First-principles data

cubic magnesium zinc sulfide MgZn3S4 [P-43m, cubic], ε_biax = -4.5% in the (001) plane, all other strains zero / GGA-PBEsol / strain energy: 47.14 meV per atom / average in-plane stress (tensile positive): -8.672 GPa
3R-MoSe2, under uniaxial strain of +1.5% in the [1-100] direction, other dimensions fixed / LDA / strain energy: 2.570 meV per atom / σ (uniaxial, tension positive): 2.746 GPa
trigonal platinum telluride PtTe2 [P-3m1, trigonal], strained +0.75% in shear between [1-100] and [11-20] / PET-MAD-S 1.6 (machine-learned potential) / strain energy: 0.161 meV per atom / τ: 0.272 GPa
rhombohedral gallium oxide Ga2O3 [R3m, rhombohedral], -1% (0001) biaxial strain / BEEF-vdW / strain energy: 3.198 meV per atom / average in-plane stress (tensile positive): -4.536 GPa
monoclinic CdMg3ZnS2Te3 [Cm, monoclinic], -1.6% (001) biaxial strain / r²SCAN / strain energy: 2.829 meV per atom / average in-plane stress (tensile positive): -1.008 GPa
HgGeS [P3m1], -1.2% biaxial strain in the (0001) plane / BEEF-vdW / strain energy: 1.593 meV per atom / average in-plane stress (tensile positive): -0.652 GPa
chalcopyrite AgAlS2 [I-42d], -2% uniaxial strain along [001] / vdW-DF-C09 / strain energy: 0.624 meV per atom / σ (uniaxial, tension positive): -0.461 GPa
monoclinic potassium lithium iodide K2Li3I5 [C2/m, monoclinic], strained +5.4% in shear between [001] and [010] / LDA / strain energy: 2.858 meV per atom / τ: 0.538 GPa
rhombohedral barium lutetium oxide Ba3Lu4O9 [R3, rhombohedral], -1.2% (10-10) biaxial strain / MACE-MPA-0 (machine-learned potential) / strain energy: 3.142 meV per atom / average in-plane stress (tensile positive): -2.584 GPa
triclinic Te2O3F2 [P-1, triclinic], ε_biax = +2% in the (001) plane, all other strains zero / rVV10 / strain energy: 3.030 meV per atom / average in-plane stress (tensile positive): 1.545 GPa
antifluorite K2Te, +4.5% [001] uniaxial strain / LDA / strain energy: 4.604 meV per atom / σ (uniaxial, tension positive): 0.924 GPa
NaCl-type CaTe, -3.6% (001) biaxial strain / PBEsol+D3(BJ) / strain energy: 34.21 meV per atom / average in-plane stress (tensile positive): -5.476 GPa
tetragonal SrLu2S2H4 [I4/mmm, tetragonal], +1% [100] uniaxial strain / r²SCAN+D3(BJ) / strain energy: 0.669 meV per atom / σ (uniaxial, tension positive): 1.486 GPa
monoclinic calcium magnesium selenide CaMg3Se4 [Cm, monoclinic], -3.6% [010] uniaxial strain / vdW-DF-cx / strain energy: 4.262 meV per atom / σ (uniaxial, tension positive): -1.343 GPa
rhombohedral AlB4N5 [R3m, rhombohedral], -1% (0001) biaxial strain / GGA-PBEsol / strain energy: 3.703 meV per atom / average in-plane stress (tensile positive): -8.533 GPa
SnI2 [P3m1], +2.25% shear strain between [0001] and [1-100] / r²SCAN+rVV10 / strain energy: 0.426 meV per atom / τ: 0.149 GPa